DFT results

With DFT-LDA, we obtain for an isolated sheet of Bi2O2ClBr (+2% biaxial strain in its plane) a conduction band minimum below the vacuum level of 5.09 eV.
With DFT (PBEsol), we obtain for an isolated sheet of aluminium monoselenide (+1% biaxial strain in its plane) a conduction band minimum below the vacuum level of 3.94 eV.
Calculations on an isolated sheet of Pb5CdO6 (on the lattice of CdSn5O6) with HSE06 hybrid DFT (remark: doubtful) yield a conduction band minimum below the vacuum level of 2.27 eV.
With DFT (PBEsol), we obtain for an isolated sheet of bismuth oxide fluoride a conduction band minimum below the vacuum level of 3.12 eV.
Calculations on an isolated sheet of SnGeS2Se2 with r2SCAN meta-GGA yield a conduction band minimum below the vacuum level of 5.68 eV.
Calculations on an isolated sheet of tin(IV) sulfide with MS2 yield a conduction band minimum below the vacuum level of 5.00 eV.
Calculations on a sheet of Sb4SSeTe4 (+2% uniaxial strain along a shortest lattice vector, other dimensions held) with HSE06@PBE (remark: doubtful) yield a conduction band minimum below the vacuum level of 4.11 eV.
Calculations on a sheet of CdSn5O6 (+0.8% biaxial strain in its plane) with DFT (PBEsol) (remark: doubtful) yield a conduction band minimum below the vacuum level of 3.19 eV.
With PBEsol+SOC, we obtain for an isolated sheet of neptunium(III) iodide a conduction band minimum below the vacuum level of 4.31 eV.
Calculations on an isolated sheet of GeBiSbTe4 (+2.4% biaxial strain in its plane) with DFT (PBEsol) (remark: doubtful) yield a conduction band minimum below the vacuum level of 5.17 eV.
Calculations on an isolated sheet of lead diiodide (-1% biaxial strain in its plane) with HSE06@PBE yield a conduction band minimum below the vacuum level of 3.59 eV.
With DFT-LDA, we obtain for an isolated sheet of B2NP (on the lattice of B2NAs) a conduction band minimum below the vacuum level of 4.00 eV.
With DFT (PBEsol), we obtain for an isolated sheet of MoSnS4 (+1.6% biaxial strain in its plane) a conduction band minimum below the vacuum level of 5.86 eV.
Calculations on a sheet of Sb4S3Se3 (+2% biaxial strain in its plane) with r2SCAN meta-GGA (remark: doubtful) yield a conduction band minimum below the vacuum level of 4.58 eV.
Calculations on an isolated sheet of NbSe2Cl2 (-2% uniaxial strain in its plane, at right angles to a shortest lattice vector) with r2SCAN meta-GGA yield a conduction band minimum below the vacuum level of 4.08 eV.
With vdW-DF3-opt2, we obtain for a sheet of SnGeSb4Se8 (remark: doubtful) a conduction band minimum below the vacuum level of 5.68 eV.